Crystal  Symmetry  System  Functional  Remark  Result
ZnLi2GeO4  Pmn2_1, No. 31  -  rigid-ion Morse (force field)  -  bulk modulus K 113 GPa
SnGaHf4N2(11-20)  P-6m2, No. 187  d_slab = 8.0 Å  WC  doubtful: it includes the strain energy of another functional's geometry  surface energy 1.98 J m⁻²
Hf2CN  R3m  Si substituting for C, 1 in 7  LDA  doubtful: it includes the strain energy of another functional's geometry  energy of substitution 2.01 eV
CuNi3Sn2Sb  Cm  neutral Ni-on-Sn antisite (6-fold site), 35-atom cell  r2SCAN  -  mean outward relaxation of the nearest neighbours around the defect -0.111 angstrom; greatest distance moved by any host atom 0.290 angstrom
GaSiO3  P-31m  (11-20) surface, 9.4 Å film  PBEsol+D3(BJ)  -  ionization energy 7.36 eV
NbNaRb2OF5  I4mm, No. 107  Cl(F) defect (4-fold site), 1 out of 20  r2SCAN  -  unit cell dimension a 6.242 angstrom; unit-cell edge length c 8.541 angstrom; average distance from the dopant site to its 2 nearest neighbors 2.448 angstrom; per-atom volume change ΔV/V0 3.630 %
PtRhFe4  F-43m, No. 216  neutral V(Rh) defect, 24-atom supercell  revTPSS  -  density of electronic states g(E) within roughly 0.4 eV on either side of the Fermi level 0.919 states/eV per atom; spin polarization near EF 1.48 %; total magnetic moment per cell 44.74 μB; maximum atom-resolved spin moment 2.540 μB
In2Si2O7  Fd-3m  W substituting for In, 1 in 8  r2SCAN  doubtful: the moment doesn't fit the electron count, so bands are partly filled on this k-mesh  total magnetic moment per cell 1.115 μB; maximum atom-resolved spin moment 0.641 μB
ZnSc3O  Pm-3m, No. 221  neutral V(Sc) defect, vs. pure elements, 40 atoms/cell  MACE-MPA-0 (machine-learned potential)  -  defect formation enthalpy ΔHf 0.99 eV
Co2FeSi  Fm-3m  Mg substituting for Si, 1 in 8  PBEsol  doubtful  spin polarization near EF -61.13 %
La4Ge3  I-43d, No. 220  Bi(Ge) defect, 1 out of 12  optB88-vdW  doubtful  density of electronic states g(E) within roughly 0.4 eV on either side of the Fermi level 0.645 states/eV per atom
BaSbSe2F  P21/c  -  SevenNet-0+D3(BJ) (machine-learned potential)  without LO-TO splitting  ω_max(Γ) 271 1/cm
GdSI  -  P(S) defect in a sheet, 1 out of 12  HSE06  -  computed widest band gap in the vicinity of the Fermi level 2.318 eV; computed occupied-unoccupied gap 0.838 eV; total magnetic moment per cell 83 μB; maximum atom-resolved spin moment 6.870 μB
Sr2Pt3AgAl4  P-4m2  La substituting for Sr, 1 in 8  SOGGA  -  density of electronic states g(E) within roughly 0.4 eV on either side of the Fermi level 0.572 states/eV per atom
Cu2InSeS2  Cc  Sb substituting for Se, 1 in 6  r2SCAN  -  unit cell dimension a 6.808 angstrom; b 11.73 angstrom; unit-cell edge length c 6.775 angstrom; average distance from the dopant site to its 4 nearest neighbors 2.611 angstrom; per-atom volume change ΔV/V0 1.063 %
Ba2RhAgN  P4/mmm  O substituting for N, 1 in 6  r2SCAN  -  density of electronic states g(E) within roughly 0.4 eV on either side of the Fermi level 0.395 states/eV per atom
Ni2PtCo3  I4_1/amd, No. 141  -  PET-OMat-S (machine-learned potential)  -  atomic volume 11.7 Å^3/atom
Sn2RbKS2O  C2/m, No. 12  -  PBEsol  -  atomic volume 30.3 Å^3/atom
Zr3PtPd2Zn3  P31m  In substituting for Pd, 1 in 6  PET-MAD-S 1.6 (machine-learned potential)  -  energy of substitution 1.28 eV
Zr3Ge2SiN8  Imm2  neutral Si interstitial, 28-atom cell, from the pure elements  r2SCAN  doubtful: the cells may differ in a second way, such as a distortion that only some of them made, so their differences needn't come from the stated change  defect formation enthalpy ΔHf -1.04 eV
MoN  P6_3/mmc, No. 194  As(Mo) defect (site 1 of 2), 1 out of 16  MVS  -  density of electronic states g(E) within roughly 0.4 eV on either side of the Fermi level 0.372 states/eV per atom
PoBiBr  P3m1, No. 156  atomically thin sheet, N = 2 layers  LDA  doubtful  electron affinity χ 4.29 eV
AlCo8B3  P422, No. 89  -  MACE-MPA-0 (machine-learned potential)  -  transverse elastic wave velocity in the polycrystal 3.364 km s⁻¹; θD from elastic constants 530.0 K
Fe5Mn2  P-1, No. 2  -  PBEsol  -  magnetization M 1.73 Bohr magnetons per atom
AlGa2InO6(001)  C2/c, No. 15  d_slab = 10.4 Å  r2SCAN+rVV10  -  computed band gap 2.12 eV
NiCo(100)  Pnma, No. 62  d_slab = 8.5 Å  r2SCAN+rVV10  -  magnetization M 1.32 Bohr magnetons per atom
Au4KCs3  Im-3m, No. 229  -  PBEsol  -  isotropic shear modulus μ (Hill approximation) 8.46 GPa; isotropic Young's modulus in the Voigt–Reuss–Hill (VRH) scheme 21.50 GPa; Γ-point frequency of the computational cell's topmost phonon branch 84.41 1/cm; mixing enthalpy with respect to Pm-3m CsAu and Pm-3m KAu 14.77 meV atom⁻¹; Poisson's ratio (Voigt–Reuss–Hill average) 0.270; longitudinal acoustic velocity (polycrystalline average) 1.915 km s⁻¹
Ag4Pt7IrZr4  Immm, No. 71  middle dopant pair  PBEsol  -  density of electronic states g(E) within roughly 0.4 eV on either side of the Fermi level 0.372 states/eV per atom
W4V8Zr4CN7  Fmm2, No. 42  -  MACE-MPA-0 (machine-learned potential)  -  transverse elastic wave velocity in the polycrystal 3.292 km s⁻¹; θD from elastic constants 478.9 K
Ni3Fe3Mn2  P4mm, No. 99  Cu(Ni) defect (next to 4 Fe, 4 Mn and 4 Ni), 1 out of 12  PBEsol  doubtful  energy of substitution 0.43 eV
ε-GaSe  -  Pt(Se) defect (site 2 of 2), 1 out of 16  r2SCAN+rVV10  -  unit cell dimension a 3.747 angstrom; unit-cell edge length c 15.68 angstrom; average distance from the dopant site to its 3 nearest neighbors 2.431 angstrom; per-atom volume change ΔV/V0 -2.890 %
Ni3Pt2Fe3Mn2  P4mm, No. 99  -  HSE06  not the ground state  computed band gap 0.00 eV